| compound | case | theory | remark | result |
|---|---|---|---|---|
| gas-phase reaction Si(CF3)Cl3 → Si(CF3)Cl2 + Cl | - | ωB97M(2)//PBE0-D3(BJ) | - | bond strength as the dissociation enthalpy at T = 298 K 464.6 kJ mol⁻¹ |
| gas-phase reaction Bi(OtBu)3 → Bi(OtBu)2 + OtBu | - | r2SCAN-D4//PBE0-D3(BJ) | not checked against measurements | bond strength as the dissociation enthalpy at T = 298 K 260.0 kJ mol⁻¹ |
| gas-phase reaction GeCl3(acac) → GeCl3 + acac | acac: acetylacetonato | ωB97M(2)//PBE0-D3(BJ) | not checked against measurements | bond strength as the dissociation enthalpy at T = 298 K 301.3 kJ mol⁻¹ |
| gas-phase reaction Pd(C5Me5)2 → Pd(C5Me5) + C5Me5 | - | r2SCAN-D4//PBE0-D3(BJ) | not checked against measurements; a ground state's spin is unsure | bond strength as the dissociation enthalpy at T = 298 K 262.2 kJ mol⁻¹ |
| gas-phase reaction GaCl2(StBu) → GaCl2 + StBu | - | CCSD(T)//PBE0-D3(BJ) | not checked against measurements | bond strength as the dissociation enthalpy at T = 298 K 330.9 kJ mol⁻¹ |
| the gas-phase reaction Ta(NtBu)Et3 → Ta(NtBu)Et2 + Et | - | PBE0-D3(BJ) | - | bond strength as the dissociation enthalpy at T = 298 K 299.9 kJ mol⁻¹; entropy of reaction at 298 K and 1 bar 176 J/(mol K) |
| gas-phase reaction SbH2(NMe2) → SbH2 + NMe2 | - | r2SCAN-D4//PBE0-D3(BJ) | not checked against measurements | bond strength as the dissociation enthalpy at T = 298 K 179.3 kJ mol⁻¹ |
| gas-phase reaction Hf(vinyl)(NMe2)3 → Hf(NMe2)3 + vinyl | - | PBE0-D3(BJ) | not checked against measurements | bond strength as the dissociation enthalpy at T = 298 K 359.5 kJ mol⁻¹; entropy of reaction at 298 K and 1 bar 169 J/(mol K) |
| gas-phase reaction WO2(OEt)2 → WO2(OEt) + OEt | - | r2SCAN-D4//PBE0-D3(BJ) | not checked against measurements | bond strength as the dissociation enthalpy at T = 298 K 433.9 kJ mol⁻¹ |
| gas-phase reaction GeMe3(acac) → GeMe3 + acac | acac: acetylacetonato | r2SCAN-D4//PBE0-D3(BJ) | not checked against measurements | bond strength as the dissociation enthalpy at T = 298 K 308.8 kJ mol⁻¹ |
| gas-phase reaction AlMe2Cl(AsH3) → AlMe2Cl + AsH3 | - | ωB97M-V//PBE0-D3(BJ) | this method missed its lab check | bond strength as the dissociation enthalpy at T = 298 K 34.9 kJ mol⁻¹; Gibbs energy change on reaction at 298 K and 1 bar -6 kJ mol⁻¹; Gibbs energy change on reaction at 500 K and 1 bar -35 kJ mol⁻¹; Gibbs energy change on reaction at 700 K and 1 bar -63 kJ mol⁻¹ |
| the gas-phase reaction TaCl3(NH2)2 → TaCl3(NH2) + NH2 | - | ωB97M(2)//PBE0-D3(BJ) | not checked against measurements | bond strength as the dissociation enthalpy at T = 298 K 364.9 kJ mol⁻¹ |